DFT results

crystal & case & method & remark & result \\
\hline
surface reaction Pt(C$_2$H$_4$)F$_5$_ads → PtF$_5$_ads + C$_2$H$_4$_ads over Pt(111) & - & harmonic transition-state theory on optB88-vdW//rev-vdW-DF2 & the same calculation in rev-vdW-DF2 missed its lab check on barriers & log₁₀ of the forward rate constant k$_f$ (s⁻¹) at 200 °C 1.4; log₁₀ of the forward rate constant k$_f$ (s⁻¹) at 300 °C 3.9; log₁₀ of the forward rate constant k$_f$ (s⁻¹) at 400 °C 5.6; log10 k$_b$ (s⁻¹ per site, unit coverages) at 300 °C 0.5 \\
Al(N(CH$_3$)$_2$)3(ads) + ZrBr$_4$(ads) → Al(N(CH$_3$)$_2$)3Br(ads) + ZrBr$_3$(ads) on Al-terminated D0₂₃-ZrAl$_3$(110) & - & harmonic transition-state theory on rev-vdW-DF2 & this method missed its lab check on barriers & log10(k$_f$/s⁻¹) at 200 °C, per site at unit coverages -1.4; log10(k$_f$/s⁻¹) at 300 °C, per site at unit coverages 1.2; log10(k$_f$/s⁻¹) at 400 °C, per site at unit coverages 3.0; log10 k$_b$ (s⁻¹ per site, unit coverages) at 300 °C 9.5 \\
reaction ScCp3* → ScCp2* + (Cp)* on Al/Sc-terminated Al3Sc(111) precovered with 6.9 H per nm² & in-plane cell area 2.03 nm² & harmonic transition-state theory on r2SCAN+rVV10//rev-vdW-DF2 & the same calculation in rev-vdW-DF2 missed its lab check on clean surfaces' barriers; the surface itself rearranges; the search may have missed a lower arrangement of the layer; only an estimate, as no saddle converged; may be too fast, as any rise to the separated fragments isn't counted & log₁₀ of the forward rate constant k$_f$ (s⁻¹) at 200 °C 9.4; log₁₀ of the forward rate constant k$_f$ (s⁻¹) at 300 °C 9.9; log₁₀ of the forward rate constant k$_f$ (s⁻¹) at 400 °C 10.3 \\
bond scission in adsorbed CH$_3$CH(CH$_3$)N yielding CH$_3$C(CH$_3$)N* + H* on the Ni/Si termination of NiSi(010) (Miller indices for b < a < c) & - & harmonic transition-state theory on r2SCAN+rVV10//rev-vdW-DF2 & the same calculation in rev-vdW-DF2 missed its lab check on barriers & log₁₀ of the forward rate constant k$_f$ (s⁻¹) at 200 °C 3.0; log₁₀ of the forward rate constant k$_f$ (s⁻¹) at 300 °C 4.8; log₁₀ of the forward rate constant k$_f$ (s⁻¹) at 400 °C 6.0; log10 k$_b$ (s⁻¹ per site, unit coverages) at 300 °C 3.9 \\
CH$_3$OH(ads) → CH$_2$OH(ads) + H(ads) on Rh(211) with 1.7 nm⁻² of preadsorbed hexafluoroacetylacetonate & 1.78 nm² cell, hfac: hexafluoroacetylacetonate & harmonic transition-state theory on r2SCAN+rVV10//rev-vdW-DF2 & the same calculation in rev-vdW-DF2 missed its lab check on clean surfaces' barriers; the layer has a lower arrangement that the search missed; the layer rearranges into a higher form than its reference, and a lower one may exist; the search may have missed a lower arrangement of the layer; the slab's lower magnetic state isn't used & log₁₀ of the forward rate constant k$_f$ (s⁻¹) at 200 °C 8.6; log₁₀ of the forward rate constant k$_f$ (s⁻¹) at 300 °C 9.1; log₁₀ of the forward rate constant k$_f$ (s⁻¹) at 400 °C 9.5; log10 k$_b$ (s⁻¹ per site, unit coverages) at 300 °C 7.3 \\
formation of Ta(NH$_2$)I$_2$* and HI* from Ta(NH$_2$)I$_3$* and H* on the nitrogen-terminated (10$\bar{1}$1) facet of ε-TaN & - & harmonic transition-state theory on optB88-vdW//rev-vdW-DF2 & the same calculation in rev-vdW-DF2 missed its lab check on barriers; the path's real top is probably higher; only an estimate, as no saddle converged & log10(k$_f$/s⁻¹) at 200 °C, per site at unit coverages -9.2; log10(k$_f$/s⁻¹) at 300 °C, per site at unit coverages -5.3; log10(k$_f$/s⁻¹) at 400 °C, per site at unit coverages -2.6; log10 k$_b$ (s⁻¹ per site, unit coverages) at 300 °C 11.2 \\
loss of one Cl atom from adsorbed Al(CH$_2$CHCH$_2$)Cl$_2$ to the surface, forming Al(CH$_2$CHCH$_2$)Cl* and Cl*, on Al-terminated NiAl(100) & - & harmonic transition-state theory on optB88-vdW//rev-vdW-DF2 & the same calculation in rev-vdW-DF2 missed its lab check on barriers & log₁₀ of the forward rate constant k$_f$ (s⁻¹) at 200 °C 12.7; log₁₀ of the forward rate constant k$_f$ (s⁻¹) at 300 °C 12.7; log₁₀ of the forward rate constant k$_f$ (s⁻¹) at 400 °C 12.7; log10 k$_b$ (s⁻¹ per site, unit coverages) at 300 °C 10.9; log10 of the reaction probability per gas-surface collision at 300 °C 0.0 \\
the reaction Ru(acac)3* → Ru(acac)2* + acac* on Ru(0001) precovered with 13.2 Al per nm² & 1.59 nm² cell, acac: acetylacetonate & harmonic transition-state theory on rev-vdW-DF2 & this method missed its lab check on clean surfaces' barriers; the surface itself rearranges; the search may have missed a lower arrangement of the layer; DFT didn't follow the whole path; may be too fast, as any rise to the separated fragments isn't counted & log₁₀ of the forward rate constant k$_f$ (s⁻¹) at 200 °C 9.7; log₁₀ of the forward rate constant k$_f$ (s⁻¹) at 300 °C 10.3; log₁₀ of the forward rate constant k$_f$ (s⁻¹) at 400 °C 10.8; log10 of the reaction probability per gas-surface collision at 300 °C 0.0 \\
dissociation of adsorbed CH$_3$CH$_2$I into adsorbed CH$_3$CHI and H on Mo(110) with 1.7 preadsorbed ethylbenzene molecules per nm² & 1.75 nm² cell, PhEt: ethylbenzene & harmonic transition-state theory on rev-vdW-DF2 & this method missed its lab check on clean surfaces' barriers; the barrier may be far too high, as the path may not begin at the reactant's lowest pose; the layer rearranges into a higher form than its reference, and a lower one may exist; the search may have missed a lower arrangement of the layer; the path may rise further; only an estimate, as no saddle converged; further bonds break past the saddle & log₁₀ of the forward rate constant k$_f$ (s⁻¹) at 200 °C -4.7; log₁₀ of the forward rate constant k$_f$ (s⁻¹) at 300 °C -1.6; log₁₀ of the forward rate constant k$_f$ (s⁻¹) at 400 °C 0.6 \\
the reaction TiF4* + SiI3* → TiF3* + SiFI3* on Si-terminated C49-TiSi2(021) (axes a < c < b) & - & harmonic transition-state theory on rev-vdW-DF2 & this method missed its lab check on barriers; the surface itself rearranges; an adsorbate has partly split; further bonds break past the saddle & log10(k$_f$/s⁻¹) at 200 °C, per site at unit coverages 6.1; log10(k$_f$/s⁻¹) at 300 °C, per site at unit coverages 7.2; log10(k$_f$/s⁻¹) at 400 °C, per site at unit coverages 8.0 \\
the reaction Al(CH3CH(CH2)CH3)2* + RuF5* → Al(CH3CH(CH2)CH3)2F* + RuF4* on Al/Ru-terminated RuAl(110) & - & harmonic transition-state theory on rev-vdW-DF2 & this method missed its lab check on barriers; a lower minimum lies just before the saddle & log10(k$_f$/s⁻¹) at 200 °C, per site at unit coverages 10.2; log10(k$_f$/s⁻¹) at 300 °C, per site at unit coverages 10.7; log10(k$_f$/s⁻¹) at 400 °C, per site at unit coverages 11.1 \\
the reaction H2O2* → 2 OH* on Ir(111) precovered with 1.9 (Cp) per nm² & 1.61 nm² cell & harmonic transition-state theory on optB88-vdW//rev-vdW-DF2 & the same calculation in rev-vdW-DF2 missed its lab check on clean surfaces' barriers; the layer has a lower arrangement that the search missed & log₁₀ of the forward rate constant k$_f$ (s⁻¹) at 200 °C 13.0; log₁₀ of the forward rate constant k$_f$ (s⁻¹) at 300 °C 13.1; log₁₀ of the forward rate constant k$_f$ (s⁻¹) at 400 °C 13.0; log10 k$_b$ (s⁻¹ per site, unit coverages) at 300 °C -9.4 \\
reaction Cu(hfac)(cod)* + H* → Cu(cod)* + Hhfac* on Al/Cu-terminated η2-CuAl(001) (axes b < c < a) & Hhfac: hexafluoroacetylacetone (enol), cod: 1,5-cyclooctadiene, hfac: hexafluoroacetylacetonate & harmonic transition-state theory on r2SCAN+rVV10//rev-vdW-DF2 & the same calculation in rev-vdW-DF2 missed its lab check on barriers; an adsorbed state has a lower form, perhaps behind a barrier; a lower path, on which other bonds change too, may exist; the path's real top is probably higher; probably too high; only an estimate, as no saddle converged & log10(k$_f$/s⁻¹) at 200 °C, per site at unit coverages -0.6; log10(k$_f$/s⁻¹) at 300 °C, per site at unit coverages 2.0; log10(k$_f$/s⁻¹) at 400 °C, per site at unit coverages 3.8 \\
the reaction WOF4* → WOF3* + F* on Si-terminated tetragonal WSi2(112) precovered with 18.5 W per nm² & 1.24 nm² cell & harmonic transition-state theory on r2SCAN+rVV10//rev-vdW-DF2 & the same calculation in rev-vdW-DF2 missed its lab check on clean surfaces' barriers; an adsorbed state may be short-lived; it may split as it lands; the layer is metastable; only an estimate, as no saddle converged; may be too fast, as any rise to the separated fragments isn't counted & log₁₀ of the forward rate constant k$_f$ (s⁻¹) at 200 °C 12.5; log₁₀ of the forward rate constant k$_f$ (s⁻¹) at 300 °C 12.5; log₁₀ of the forward rate constant k$_f$ (s⁻¹) at 400 °C 12.5 \\
the reaction AlHF2* → AlHF* + F* on Al-terminated Ni2Al3(10-11) & - & harmonic transition-state theory on rev-vdW-DF2 & this method missed its lab check on barriers & log₁₀ of the forward rate constant k$_f$ (s⁻¹) at 200 °C 7.6; log₁₀ of the forward rate constant k$_f$ (s⁻¹) at 300 °C 8.6; log₁₀ of the forward rate constant k$_f$ (s⁻¹) at 400 °C 9.3; log10 k$_b$ (s⁻¹ per site, unit coverages) at 300 °C 9.7; log10 of the reaction probability per gas-surface collision at 300 °C 0.0 \\
reaction Pt(CH3)2(CO)2* → Pt(CH3)(CO)2* + CH3* on Si-terminated PtSi(011) (axes b < a < c) precovered with 3.8 CH3 per nm² & in-plane cell area 1.58 nm² & harmonic transition-state theory on rev-vdW-DF2 & this method missed its lab check on clean surfaces' barriers; may be too fast, as any rise to the separated fragments isn't counted & log₁₀ of the forward rate constant k$_f$ (s⁻¹) at 200 °C 8.9; log₁₀ of the forward rate constant k$_f$ (s⁻¹) at 300 °C 9.5; log₁₀ of the forward rate constant k$_f$ (s⁻¹) at 400 °C 9.9; log10 of the reactive sticking coefficient at 300 °C, neglecting site blocking by the layer 0.0 \\
Mo(N(CH$_3$)$_2$)4(NH$_2$)* → Mo(N(CH$_3$)$_2$)4* + NH$_2$* over Mo/N-terminated β-Mo$_2$N(001) & - & harmonic transition-state theory on r2SCAN+rVV10//rev-vdW-DF2 & the same calculation in rev-vdW-DF2 missed its lab check on barriers; may include the slab's own magnetism & log₁₀ of the forward rate constant k$_f$ (s⁻¹) at 200 °C 3.1; log₁₀ of the forward rate constant k$_f$ (s⁻¹) at 300 °C 5.0; log₁₀ of the forward rate constant k$_f$ (s⁻¹) at 400 °C 6.3; log10 k$_b$ (s⁻¹ per site, unit coverages) at 300 °C 5.9 \\
the reaction Ti(N(CH3)2)2Cl2* → Ti(N(CH3)2)2Cl* + Cl* on Al-terminated Al3Ti(110) precovered with 8.6 C per nm² & 1.4 nm² cell & harmonic transition-state theory on rev-vdW-DF2 & this method missed its lab check on clean surfaces' barriers; the surface itself rearranges; the layer rearranges into a lower form than its reference; it may split as it lands; the layer has a lower arrangement that the search missed; the barrier may be too high, as the path starts above the reactants' lowest state; counts from the reactant's rearranged layer; may include a further rebuilding of the surface; the barrier may be too low, as DFT didn't follow the whole path & log₁₀ of the forward rate constant k$_f$ (s⁻¹) at 200 °C 7.5; log₁₀ of the forward rate constant k$_f$ (s⁻¹) at 300 °C 8.4; log₁₀ of the forward rate constant k$_f$ (s⁻¹) at 400 °C 9.1 \\
bond-breaking step that turns adsorbed CH$_3$I into adsorbed CH$_3$ plus iodine adatom on Co/Si-terminated CoSi$_2$(110) & - & harmonic transition-state theory on rev-vdW-DF2 & this method missed its lab check on barriers & log₁₀ of the forward rate constant k$_f$ (s⁻¹) at 200 °C 3.7; log₁₀ of the forward rate constant k$_f$ (s⁻¹) at 300 °C 5.2; log₁₀ of the forward rate constant k$_f$ (s⁻¹) at 400 °C 6.3; log10 k$_b$ (s⁻¹ per site, unit coverages) at 300 °C -4.6; log10 of the reaction probability per gas-surface collision at 300 °C -3.3 \\
SiH$_2$I$_2$* dissociation to SiHI$_2$* + H* over Si-precovered, Si-terminated NiSi$_2$(111) (15.6 adatoms/nm²) & in-plane cell area 1.15 nm² & harmonic transition-state theory on rev-vdW-DF2 & this method missed its lab check on clean surfaces' barriers; a lower path, on which other bonds change too, may exist; only an estimate, as no saddle converged & log₁₀ of the forward rate constant k$_f$ (s⁻¹) at 200 °C 6.8; log₁₀ of the forward rate constant k$_f$ (s⁻¹) at 300 °C 7.7; log₁₀ of the forward rate constant k$_f$ (s⁻¹) at 400 °C 8.3; log10 of the reaction probability per gas-surface collision at 300 °C -5.1 \\
reaction Cu(acac)2* → Cu(acac)* + acac* on Al/Cu-terminated θ-CuAl2(101) & acac: acetylacetonate & harmonic transition-state theory on rev-vdW-DF2 & this method missed its lab check on barriers; it probably has a faster way to split; no saddle was found on the path; further bonds break past the saddle & log₁₀ of the forward rate constant k$_f$ (s⁻¹) at 200 °C 13.0; log₁₀ of the forward rate constant k$_f$ (s⁻¹) at 300 °C 13.1; log₁₀ of the forward rate constant k$_f$ (s⁻¹) at 400 °C 13.1; log10 k$_b$ (s⁻¹ per site, unit coverages) at 300 °C 9.3; log10 of the reaction probability per gas-surface collision at 300 °C 0.0 \\
the reaction Si2H6* → 2 SiH3* on Si-terminated IrSi(011) (axes b < a < c) precovered with 5.1 F per nm² & 1.57 nm² cell & harmonic transition-state theory on optB88-vdW//rev-vdW-DF2 & the same calculation in rev-vdW-DF2 missed its lab check on clean surfaces' barriers; an adsorbed state may be short-lived; it may split as it lands; only an estimate, as no saddle converged; further bonds break past the saddle & log₁₀ of the forward rate constant k$_f$ (s⁻¹) at 200 °C 5.0; log₁₀ of the forward rate constant k$_f$ (s⁻¹) at 300 °C 6.3; log₁₀ of the forward rate constant k$_f$ (s⁻¹) at 400 °C 7.3 \\
MoOCl* dissociation to MoO* + Cl* over Si-precovered, Si-terminated Mo$_3$Si(110) (14.8 adatoms/nm²) & in-plane cell area 1.35 nm² & harmonic transition-state theory on rev-vdW-DF2 & this method missed its lab check on clean surfaces' barriers; an adsorbed state may be short-lived; the layer has a lower arrangement that the search missed; the surface itself rearranges & log₁₀ of the forward rate constant k$_f$ (s⁻¹) at 200 °C 7.4; log₁₀ of the forward rate constant k$_f$ (s⁻¹) at 300 °C 8.2; log₁₀ of the forward rate constant k$_f$ (s⁻¹) at 400 °C 8.8 \\
formation of Al(CH$_3$CH(CH$_2$)CH$_3$)2* and (Cp)* from Al(CH$_3$CH(CH$_2$)CH$_3$)2(Cp)* on CoAl(110) terminated by both Al and Co atoms & - & harmonic transition-state theory on rev-vdW-DF2 & this method missed its lab check on barriers; an adsorbate's ring lies on the surface, and has nearly left its metal; the barrier may be too low, as DFT didn't follow the whole path & log₁₀ of the forward rate constant k$_f$ (s⁻¹) at 200 °C 6.9; log₁₀ of the forward rate constant k$_f$ (s⁻¹) at 300 °C 8.1; log₁₀ of the forward rate constant k$_f$ (s⁻¹) at 400 °C 9.0 \\
bond-breaking step that turns adsorbed CH$_2$NH$_2$ into adsorbed CHNH$_2$ plus hydrogen adatom on Si/Ti-terminated Ti$_5$Si$_3$(0001) & - & harmonic transition-state theory on r2SCAN+rVV10//rev-vdW-DF2 & the same calculation in rev-vdW-DF2 missed its lab check on barriers; run without spin, with rev-vdW-DF2's change with spin added; the program warned about an electronic state; the barrier may be too low, as DFT didn't follow the whole path & log₁₀ of the forward rate constant k$_f$ (s⁻¹) at 200 °C 3.5; log₁₀ of the forward rate constant k$_f$ (s⁻¹) at 300 °C 5.2; log₁₀ of the forward rate constant k$_f$ (s⁻¹) at 400 °C 6.5; log10 k$_b$ (s⁻¹ per site, unit coverages) at 300 °C -2.6 \\
decomposition of SiI$_3$OH* to SiI$_3$* + OH* on the Si-terminated (10$\bar{1}$1) facet of hexagonal-phase MoSi$_2$ & - & harmonic transition-state theory on r2SCAN+rVV10//rev-vdW-DF2 & the same calculation in rev-vdW-DF2 missed its lab check on barriers; the surface itself rearranges & log₁₀ of the forward rate constant k$_f$ (s⁻¹) at 200 °C 3.8; log₁₀ of the forward rate constant k$_f$ (s⁻¹) at 300 °C 5.3; log₁₀ of the forward rate constant k$_f$ (s⁻¹) at 400 °C 6.3; log10 of the reaction probability per gas-surface collision at 300 °C -6.0 \\
reaction Hf(N(CH3)2)2CpN* + H* → Hf(N(CH3)2)CpN* + HN(CH3)2* on Hf/N-terminated HfN(100) & - & harmonic transition-state theory on r2SCAN+rVV10//rev-vdW-DF2 & the same calculation in rev-vdW-DF2 missed its lab check on barriers; a much lower path may exist & log10(k$_f$/s⁻¹) at 200 °C, per site at unit coverages -10.5; log10(k$_f$/s⁻¹) at 300 °C, per site at unit coverages -6.3; log10(k$_f$/s⁻¹) at 400 °C, per site at unit coverages -3.4; log10 k$_b$ (s⁻¹ per site, unit coverages) at 300 °C -1.7 \\
Co(CH$_2$CHCH$_2$)(CO)$_3$* + O* → Co(CH$_2$CHCH)(CO)$_3$* + OH* on Co(0001) & - & harmonic transition-state theory on optB88-vdW//rev-vdW-DF2 & the same calculation in rev-vdW-DF2 missed its lab check on barriers; a ligand is bound by another atom than usual & log10(k$_f$/s⁻¹) at 200 °C, per site at unit coverages 1.1; log10(k$_f$/s⁻¹) at 300 °C, per site at unit coverages 3.3; log10(k$_f$/s⁻¹) at 400 °C, per site at unit coverages 4.8 \\
the reaction cyclo[C(CH3)(NCH3)N(CH3)Si]* → SiC(CH3)(NCH3)2* on Ni(111) & - & harmonic transition-state theory on optB88-vdW//rev-vdW-DF2 & the same calculation in rev-vdW-DF2 missed its lab check on barriers; a bond is so stretched that an adsorbate may be little more than its pieces; probably too high; only an estimate, as no saddle converged; further bonds break past the saddle & log₁₀ of the forward rate constant k$_f$ (s⁻¹) at 200 °C 0.1; log₁₀ of the forward rate constant k$_f$ (s⁻¹) at 300 °C 2.3; log₁₀ of the forward rate constant k$_f$ (s⁻¹) at 400 °C 3.9 \\